Computed values

- K$_2$ClF$_6$ (space group C2/m, monoclinic): DFT-r2SCAN splitting between the top valence band and the next same-spin band 0.15 eV
- YNi$_2$Al$_9$ (space group I4$_1$/amd, tetragonal): DFT-r2SCAN Ni–Al nearest-neighbor distance 2.51 Å, Al–Al nearest-neighbor distance 2.57 Å, Y–Al nearest-neighbor distance 3.24 Å
- C$_6$H$_{11}$N$_2$O$_4$P (space group C222$_1$, orthorhombic): r²SCAN+rVV10 2p-projected electron count per C site in the occupied bands 2.6, normalized first moment of the occupied C 2p projected density of states about the VBM -4.80 eV, 1s-projected electron count per H site in the occupied bands 0.7, normalized first moment of the occupied H 1s projected density of states about the VBM -4.98 eV, 3p-projected electron count per P site in the occupied bands 1.8, normalized first moment of the occupied P 3p projected density of states about the VBM -6.41 eV
- Sr$_6$Pt(CN$_2$)$_2$N$_3$ (space group P2$_1$2$_1$2, orthorhombic): r²SCAN shifted to the HSE06 gap refractive index extrapolated to infinite wavelength 2.41, electronic dielectric constant 5.81, refractive index at a wavelength of 589 nm 2.67, long-wavelength refractive-index anisotropy 0.373, optical birefringence at 589 nm 1.023, E$_{onset}$ (direct absorption, α = 1/μm) 1.11 eV